palladium silicide Pd2Si in P-62m, hexagonal, Fe2P-type structure, in tension along [0001], other stresses relaxed by DFT (r2SCAN) => lateral strain ε_lat parallel to [2-1-10] at 1% axial extension -0.4 %, lateral strain ε_lat parallel to [2-1-10] at 2.5% axial extension -0.9 %, lateral strain ε_lat parallel to [2-1-10] at 5% axial extension -1.8 %, lateral strain ε_lat parallel to [2-1-10] at 7.5% axial extension -2.6 %, lateral strain ε_lat parallel to [2-1-10] at 10% axial extension -3.3 %